DFT results

At the PBEsol on HSE06 bands + spin-orbit coupling level, In1 N2 Sc1 [R-3m, no. 166] (remark: doubtful) shows a μh (⊥ c, 300 K) of 175.0 cm²/Vs, a μh,c (300 K) of 79.26 cm²/Vs, a mean in-plane hole mobility at 300 K (plane of strain) of 127.1 cm²/Vs and a mobility of holes along the normal to the strained plane at T = 300 K of 175.0 cm²/Vs.